Simulation summary

crystal & symmetry & case & method & bulk modulus B [GPa] \\
\hline
tetragonal La2Ru4GeSb3 & P-4m2 & - & SevenNet-0 (machine-learned potential) & 125 \\
hexagonal BaHSeBr & P6_3mc & - & r2SCAN & 16 \\
CdYCu4 & F-43m & - & r2SCAN & 113 \\
monoclinic Cs4Pd2Te3Se & C2/m & Cm order with 0% unlike pairs & MACE-MPA-0 (machine-learned potential) & 20 \\
monoclinic Sc5Pb4 & C2/m & - & PET-MAD-S 1.6 (machine-learned potential) & 58 \\
LiTaPtZn & F-43m & - & LDA & 186 \\
rhombohedral ScIr2Ga4 & R-3m & - & MACE-MPA-0 (machine-learned potential) & 127 \\
Ga4SiC4 & P63mc & - & SevenNet-l3i5 (machine-learned potential) & 151 \\
orthorhombic K2BaIrO5 & Immm & - & MACE-MPA-0 (machine-learned potential) & 59 \\
Cd2Zn2SSe3 & P3m1 & - & r2SCAN & 60 \\
orthorhombic FePtNi3 & Imm2 & - & EAM (force field) & 181 \\
tetragonal Ag8Si & I4/mmm & - & GFN1-xTB (tight binding) & 117 \\
tetragonal TiNbAs & P4/nmm & - & PBEsol & 163 \\
tetragonal Cs2MgPbP2 & P-4m2 & - & PET-OMat-S (machine-learned potential) & 17 \\
tetragonal Zn6LaSc & P4/mmm & - & PET-OMAD-S (machine-learned potential) & 71 \\
triclinic Pd3P2O8 & P-1 & - & PBEsol & 53 \\
RuFe3Ga4 & P4/mmm & - & PBEsol & 200 \\
trigonal BaRhO6I & P312 & - & MACE-MPA-0 (machine-learned potential) & 78 \\
InAl5P6 & C222 & - & PET-MAD-S 1.6+D3(BJ) (machine-learned potential) & 79 \\
PdNi6Ge4 & P3m1 & - & MACE-MPA-0 (machine-learned potential) & 139 \\
cubic CaIn3 & Pm-3m & - & LDA & 51 \\
tetragonal Nb7Sn & I4/mmm & - & HSE06 & 173 \\
KCuH3 & P63/mmc & - & r2SCAN & 31 \\
Hf2PtGe & P21/m & - & SevenNet-0 (machine-learned potential) & 147 \\